Calculated properties

TaNb2Mo2W6 in Cm, -1% biaxial strain in the (100) plane / DFT (r2SCAN) / lattice constant a 16.42 Å / lattice constant b 3.156 Å / lattice constant c 7.092 Å / density 15.55 g/cm³ / mean distance to the nearest neighbour 2.728 Å / shortest distance from Mo to its first shell of neighbours 2.718 Å